[r2SCAN] Pt₅Cu (space group Cmmm): E_form = -0.10 eV atom⁻¹
[PBEsol] TiTa15Pt16Ga16 (space group I-43m): bulk modulus = 191 GPa